Simulation summary

Compound & Symmetry & Theory & Remark & net magnetization [μ_B/atom] \\
\hline
Ho-Ni-Al compound HoNi2Al5 & Immm & r²SCAN & 4f moments left out & 0.00 \\
Pb7BeGa16Te16Se16 & P1 & HSEsol & - & 0.00 \\
CsSmSiS4 & P2_12_12_1 & HSE & 4f moments left out & 0.00 \\
In7VAs8S32 & I-4 & r2SCAN+rVV10 & the magnetic order is undecided & 0.04 \\
ScAsO3 & R3m & r²SCAN & - & 0.00 \\
BiScTe3 & R3m & r²SCAN & - & 0.00 \\
SrPd6Al4 & P-6m2 & r²SCAN & - & 0.00 \\
MoSb3C8N8H20F24 & P1 & r2SCAN+rVV10 & the magnetic order is undecided & 0.02 \\
Ca-Au-Sn compound Ca2Au6Sn & P-3m1 & r²SCAN & - & 0.00 \\
cesium dysprosium mercury telluride CsDyHgTe3 & Cmcm & HSE06+D3 & 4f moments left out & 0.00 \\
silver bismuth sulfide & R-3m & r2SCAN+D4 & - & 0.00 \\
Mg-Ru-Sn compound MgRuSn2 & Cmcm & r²SCAN & the magnetic order is undecided & 0.05 \\
PbZn7Ga16Ge8N32 & I-42m & r2SCANh & - & 0.00 \\
GeAs2Te4 & R-3m & r²SCAN & - & 0.00 \\
zinc tungsten molybdenum nitride Zn18W17MoN36 & P-6m2 & r²SCAN & - & 0.00 \\
orthorhombic strontium plumbate & - & HSE & - & 0.00 \\